Computed values

crystal; symmetry; case; theory; remark; result
Al2GaZr; I4/mmm, no. 139; -; HSE06; -; frequency of the lowest Γ-point optical mode (negative values denote imaginary frequencies) 78.65 cm^-1
Al2Co3Mo3; R32, no. 155; under 4 GPa; EAM (force field); -; frequency of the lowest Γ-point optical mode (negative values denote imaginary frequencies) 85.18 cm^-1
inverse perovskite InLa3O; -; -; LDA; -; frequency of the lowest Γ-point optical mode (negative values denote imaginary frequencies) 90.23 cm^-1
Ti3ZrS8; R-3m, no. 166; -; rVV10; -; frequency of the lowest Γ-point optical mode (negative values denote imaginary frequencies) -117.4 cm^-1
NiCo5; P4/mmm, no. 123; fixed Rh5Ni cell; SevenNet-0 (machine-learned potential); -; frequency of the lowest Γ-point optical mode (negative values denote imaginary frequencies) -52.74 cm^-1
Sr4Sb2O; I4mm, no. 107; -; SevenNet-0+D3(BJ) (machine-learned potential); doubtful; frequency of the lowest Γ-point optical mode (negative values denote imaginary frequencies) 57.07 cm^-1
CdRb2GeSe4; I-42m, no. 121; -; PBEsol; -; "frequency of the lowest Γ-point optical mode (negative values denote imaginary frequencies) 51.51 cm^-1; mean high-frequency relative permittivity 5.663; polarization-averaged long-wavelength refractive index 2.380; signed birefringence (nε − nω) 0.338"
Ga4InAs2Sb3; Imm2, no. 44; (001) in-plane biaxial strain of +2%; MACE-MPA-0+D3(BJ) (machine-learned potential); -; frequency of the lowest Γ-point optical mode (negative values denote imaginary frequencies) 43.82 cm^-1
GaInCu2S4; I-4, no. 82; -; r2SCAN; -; frequency of the lowest Γ-point optical mode (negative values denote imaginary frequencies) 75.90 cm^-1
Zn2Cd2SeTe3; P3m1, no. 156; -; PBEsol; -; frequency of the lowest Γ-point optical mode (negative values denote imaginary frequencies) 26.01 cm^-1
Sn2Co2LaB; P4/mmm, no. 123; fixed LaCo2Ga2B cell; PBEsol; -; frequency of the lowest Γ-point optical mode (negative values denote imaginary frequencies) 37.50 cm^-1
Ca2ThS4; Cmmm; -; r²SCAN+D3(BJ)-ATM; -; "frequency of the lowest Γ-point optical mode (negative values denote imaginary frequencies) 61.85 cm^-1; mean high-frequency relative permittivity 4.567; polarization-averaged long-wavelength refractive index 2.137"
RbAgTiF6; P312; -; r²SCAN+D3(BJ)-ATM; -; "frequency of the lowest Γ-point optical mode (negative values denote imaginary frequencies) -31.02 cm^-1; mean high-frequency relative permittivity 2.205; polarization-averaged long-wavelength refractive index 1.485; signed birefringence (nε − nω) -0.097"
SnCdPb2Te4; P4mm, no. 99; (110) in-plane biaxial strain of -0.8%; r2SCAN; -; frequency of the lowest Γ-point optical mode (negative values denote imaginary frequencies) -43.98 cm^-1
Al2GaLuO6; R3m, no. 160; -; MACE-MPA-0 (machine-learned potential); -; frequency of the lowest Γ-point optical mode (negative values denote imaginary frequencies) 88.98 cm^-1
WCr3Sb8; P422, no. 89; (110) in-plane biaxial strain of -2.4%; PBEsol; -; frequency of the lowest Γ-point optical mode (negative values denote imaginary frequencies) 53.42 cm^-1